DFT results

Calculations on a hydrogen interstitial in chalcopyrite copper indium diselenide [I-42d, #122] with the study of a defect (r2SCAN, against HSE06's band edges) yield a ΔHf of the defect at EF = E_VBM + Eg/2 in its most favorable growth limit of 1.46 eV. With the study of a defect (r2SCAN, against HSE06's band edges, with one trapped carrier's self-interaction removed), we obtain for Zn on Sn's site in Ti2Sn3O10 [Cmm2] a ΔHf of the defect at EF = E_VBM + Eg/2 in its most favorable growth limit of 1.19 eV. Calculations on an aluminum interstitial in In₂SnS [I-42d, #122] with the study of a defect (r2SCAN+rVV10, against HSE06's band edges) yield a ΔHf of the defect at EF = E_VBM + Eg/2 in its most favorable growth limit of 1.79 eV and an interstitial formation energy at mid-gap (elemental reference) of 0.68 eV. Calculations on tin at the yttrium position in Ba₂Y₂O₅ [C2/m, #12] with the study of a defect (r2SCAN, against HSE06's band edges) yield a ΔHf of the defect at EF = E_VBM + Eg/2 in its most favorable growth limit of 0.91 eV. Calculations on thallium at the hafnium position in ordered Hf₀.₇₅Ti₀.₂₅O₂ [I-42m, #121] with the study of a defect (r2SCAN, against HSE06's band edges, with one trapped carrier's self-interaction removed) yield a ΔHf of the defect at EF = E_VBM + Eg/2 in its most favorable growth limit of 1.10 eV. With the study of a defect (r2SCAN+rVV10, against HSE06's band edges), we obtain for titanium at the indium position in InAsS₄ [I-4, #82] a ΔHf of the defect at EF = E_VBM + Eg/2 in its most favorable growth limit of 1.40 eV. Calculations on vanadium at the zirconium position in Zr₂ON₂ [C2/m, #12] with the study of a defect (r2SCAN, against HSE06's band edges) yield a ΔHf of the defect at EF = E_VBM + Eg/2 in its most favorable growth limit of 0.61 eV. With the study of a defect (r2SCAN+rVV10, against HSE06's band edges), we obtain for silver at the gallium position in Ga₇Te₁₀ [R32, #155] a ΔHf of the defect at EF = E_VBM + Eg/2 in its most favorable growth limit of 0.54 eV. With the study of a defect (r2SCAN+rVV10, against HSE06's band edges), we obtain for V on In's site in AgHg2InS4 [Cm] a ΔHf of the defect at EF = E_VBM + Eg/2 in its most favorable growth limit of 0.72 eV. Calculations on a beryllium interstitial in ordered In₀.₅GaAl₀.₅O₃ [C2/c, #15] with the study of a defect (r2SCAN, against HSE06's band edges) yield a ΔHf of the defect at EF = E_VBM + Eg/2 in its most favorable growth limit of -0.38 eV and an interstitial formation energy at mid-gap (elemental reference) of -3.38 eV. Calculations on a nickel interstitial in monoclinic Y₂MoO₆ with the study of a defect (r2SCAN, against HSE06's band edges) yield a ΔHf of the defect at EF = E_VBM + Eg/2 in its most favorable growth limit of 0.62 eV and an interstitial formation energy at mid-gap (elemental reference) of 0.62 eV. With the study of a defect (r2SCAN, against HSE06's band edges, with one trapped carrier's self-interaction removed), we obtain for a magnesium interstitial in orthorhombic perovskite calcium zirconate a ΔHf of the defect at EF = E_VBM + Eg/2 in its most favorable growth limit of -0.16 eV and an interstitial formation energy at mid-gap (elemental reference) of -0.43 eV. With the study of a defect (r2SCAN+rVV10, against HSE06's band edges), we obtain for an oxygen interstitial in AgCuIn₂Te₂Se₂ [C2, #5] a ΔHf of the defect at EF = E_VBM + Eg/2 in its most favorable growth limit of 1.82 eV and an interstitial formation energy at mid-gap (elemental reference) of -0.58 eV. Calculations on arsenic at the sulfur position in SO₂F₂ (sulfuryl fluoride) [P4₁2₁2, #92] with the study of a defect (r2SCAN+rVV10, against HSE06's band edges) yield a ΔHf of the defect at EF = E_VBM + Eg/2 in its most favorable growth limit of 2.48 eV. With the study of a defect (r2SCAN, against HSE06's band edges), we obtain for Zr on In's site in Ca3In2O6 [Pmc21] a ΔHf of the defect at EF = E_VBM + Eg/2 in its most favorable growth limit of -0.76 eV. With the study of a defect (r2SCAN, against HSE06's band edges), we obtain for germanium at the bismuth position in Aurivillius-phase strontium bismuth tantalate [Cmc2₁, #36] a ΔHf of the defect at EF = E_VBM + Eg/2 in its most favorable growth limit of 1.43 eV. Calculations on gallium at the silicon position in ordered Mg₀.₅Hg₀.₅SiAs₂ [I-4, #82] with the study of a defect (r2SCAN, against HSE06's band edges) yield a ΔHf of the defect at EF = E_VBM + Eg/2 in its most favorable growth limit of 0.39 eV and an E_form (lowest-energy defect site, midgap EF, growth conditions favouring the defect) of 0.38 eV. With the study of a defect (r2SCAN, against HSE06's band edges), we obtain for Tl on Mg's site in rock-salt MgSe [Fm-3m] a ΔHf of the defect at EF = E_VBM + Eg/2 in its most favorable growth limit of 1.10 eV. With the study of a defect (r2SCAN, against HSE06's band edges), we obtain for a silver interstitial in ordered Ga₀.₅Al₀.₅Sb₀.₅As₀.₅ [R3m, #160] a ΔHf of the defect at EF = E_VBM + Eg/2 in its most favorable growth limit of 1.18 eV and an interstitial formation energy at mid-gap (elemental reference) of 1.18 eV. Calculations on Si on Ge's site in CaGeO3 wollastonite [P-1] with the study of a defect (r2SCAN, against HSE06's band edges) yield a ΔHf of the defect at EF = E_VBM + Eg/2 in its most favorable growth limit of -0.20 eV. With the study of a defect (r2SCAN+rVV10, against HSE06's band edges), we obtain for antimony at the tellurium position in Bi₃InTe₆ [R3m, #160] a ΔHf of the defect at EF = E_VBM + Eg/2 in its most favorable growth limit of 0.64 eV. With the study of a defect (r2SCAN, against HSE06's band edges), we obtain for ruthenium at the phosphorus position in Cu₃PSe₂S₂ [Pmn2₁, #31] a ΔHf of the defect at EF = E_VBM + Eg/2 in its most favorable growth limit of 1.24 eV. Calculations on lithium at the magnesium position in Mg₂CdSeS₂ [Cmc2₁, #36] with the study of a defect (r2SCAN+rVV10, against HSE06's band edges, with one trapped carrier's self-interaction removed) yield a ΔHf of the defect at EF = E_VBM + Eg/2 in its most favorable growth limit of 0.22 eV. Calculations on palladium at the silicon position in 2H-silicon carbide [P6₃mc, #186] with the study of a defect (r2SCAN, against HSE06's band edges) yield a ΔHf of the defect at EF = E_VBM + Eg/2 in its most favorable growth limit of 5.77 eV.